We ran r²SCAN on Sc6SnSe4 (Cmcm) and found that its EFG tensor eigenvalue V_zz for Sn is -3.80 ×10²¹ V/m² and its EFG asymmetry parameter η at the Sn site is 0.52.